According to r²SCAN, triclinic Rb2Hg2IrO6 (P-1) has a mean Bader basin volume (Rb) of 24.9 Å³, a mean Bader basin volume (Hg) of 21.7 Å³, a mean Bader basin volume (Ir) of 10.9 Å³ and a mean Bader basin volume (O) of 14.4 Å³.
At the r²SCAN level, hexagonal LaNi3Si2 (P63/mmc) shows a mean Bader basin volume (La) of 22.0 Å³, a mean Bader basin volume (Ni) of 13.2 Å³ and a mean Bader basin volume (Si) of 15.4 Å³.
According to r²SCAN, monoclinic Mo2Al8Si (C2/m) has a mean Bader basin volume (Mo) of 27.4 Å³, a mean Bader basin volume (Al) of 12.7 Å³ and a mean Bader basin volume (Si) of 19.5 Å³.
At the r²SCAN level, rhombohedral BaIr6Al12 (R-3m) shows a mean Bader basin volume (Ba) of 26.8 Å³, a mean Bader basin volume (Ir) of 35.2 Å³ and a mean Bader basin volume (Al) of 7.4 Å³.
At the r²SCAN level, monoclinic RhPd3Si4 (Pm) shows a mean Bader basin volume (Rh) of 17.0 Å³, a mean Bader basin volume (Pd) of 16.8 Å³ and a mean Bader basin volume (Si) of 12.1 Å³.
At the r²SCAN level, tetragonal NaBiW2O8 (I-4) shows a mean Bader basin volume (Na) of 8.2 Å³, a mean Bader basin volume (Bi) of 16.4 Å³, a mean Bader basin volume (W) of 10.1 Å³ and a mean Bader basin volume (O) of 14.3 Å³.
At the r²SCAN level, orthorhombic Au2PbP2 (Cmcm) shows a mean Bader basin volume (Au) of 23.8 Å³, a mean Bader basin volume (Pb) of 25.6 Å³ and a mean Bader basin volume (P) of 16.3 Å³.
At the r²SCAN level, ZrP2O7 (Pa-3) shows a mean Bader basin volume (Zr) of 10.0 Å³, a mean Bader basin volume (P) of 2.7 Å³ and a mean Bader basin volume (O) of 17.7 Å³.
At the r²SCAN level, orthorhombic IrPd2In3 (Cmmm) shows a mean Bader basin volume (Ir) of 20.9 Å³, a mean Bader basin volume (Pd) of 18.2 Å³ and a mean Bader basin volume (In) of 15.4 Å³.
According to r²SCAN, rhombohedral Rb8In11 (R-3c) has a mean Bader basin volume (Rb) of 36.7 Å³ and a mean Bader basin volume (In) of 46.3 Å³.
According to r²SCAN, monoclinic Au6ZnSb (C2/m) has a mean Bader basin volume (Au) of 19.5 Å³, a mean Bader basin volume (Zn) of 11.9 Å³ and a mean Bader basin volume (Sb) of 19.3 Å³.
According to r²SCAN, D0a TiCu3 has a mean Bader basin volume (Ti) of 9.8 Å³ and a mean Bader basin volume (Cu) of 13.5 Å³.
According to r²SCAN+rVV10, monoclinic C8H6Cl3NO (Pc) has a mean Bader basin volume (C) of 8.8 Å³, a mean Bader basin volume (H) of 5.2 Å³, a mean Bader basin volume (O) of 17.7 Å³, a mean Bader basin volume (N) of 14.1 Å³ and a mean Bader basin volume (Cl) of 28.0 Å³.
According to r²SCAN, orthorhombic Y2PdIn3 (Pmm2) has a mean Bader basin volume (Y) of 17.3 Å³, a mean Bader basin volume (Pd) of 25.6 Å³ and a mean Bader basin volume (In) of 27.8 Å³.
At the r²SCAN level, monoclinic Y4PdAl (C2/c) shows a mean Bader basin volume (Y) of 22.7 Å³, a mean Bader basin volume (Pd) of 31.7 Å³ and a mean Bader basin volume (Al) of 42.3 Å³.
According to r²SCAN, Ca3Cu2In9 (Immm) has a mean Bader basin volume (Ca) of 15.5 Å³, a mean Bader basin volume (Cu) of 18.9 Å³ and a mean Bader basin volume (In) of 27.9 Å³.